Calculated properties

Formula; Symmetry; Method; Incompressibility [GPa]
monoclinic In1 Pd8 Sb2; C2/m; DFT (r2SCAN); 140
monoclinic Cu2 Se3 Sn1 Te1 Zn1; Cm; r²SCAN+rVV10; 64
hexagonal Ge6 V6 Y1; P6/mmm; DFT (r2SCAN); 156
orthorhombic Ba1 In1 La1 O4; Pca2_1; DFT (r2SCAN); 110
monoclinic Ba1 Rh3 Sb2; C2/m; DFT (r2SCAN); 98
InAl2N3; Cmc21; r²SCAN+rVV10; 189
trigonal Hf1 In1 N1 Ti1; P-3m1; r²SCAN+rVV10; 156
tetragonal Ga2 Mn1; P4/mmm; r²SCAN+rVV10; 98